Computed values

Compound  Symmetry  Theory  Calculated onset energy in excess of the band gap Eg [eV]  Direct absorption edge (α = 10 μm⁻¹) [eV]  Direct optical absorption coefficient α at λ = 589 nm [per μm]  Ideal PCE at 0.5 μm absorber thickness (direct transitions only) [%]
KFeIrO₆  C2  r2SCAN+U shifted to the HSE06 gap  0.03  1.77  19  27.3
RbAuInCl6  C2  r2SCAN+rVV10 shifted to the HSE06 gap  0.10  3.50  0.00  5.4
CaMo₃(BO₃)₄  C2  r2SCAN+U shifted to the HSE06 gap  0.17  4.43  0.76  16.3
SrYAgTeSe₂  Cmcm  r2SCAN+rVV10 shifted to the HSE06 gap  0.94  3.14  0.86  14.3